Computed values

| formula | symmetry | system | theory | workfunction [eV] |
|---|---|---|---|---|
| BiRhSr | P21/c, No. 14 | (1 0 -1) slab | DFT-r2SCAN | 3.20 |